DFT results

HSE gives a Hg atom occupying a Ge lattice site in rutile GeO2 in P42/mnm, tetragonal (charge 0, spin 1, about D2h symmetry, nucleus: Ge with 6 O at 1.84 to 1.93 Å, 2.95 Å from the atom with the most spin, mean of 2 alike) (remark: the isotropic part lacks core polarization) a ⁷³Ge principal hyperfine coupling constant of smallest magnitude of 6.16 MHz, a ⁷³Ge hyperfine principal value A2 (ordered by magnitude) of 6.32 MHz and a ⁷³Ge A-tensor eigenvalue of largest magnitude of 6.32 MHz.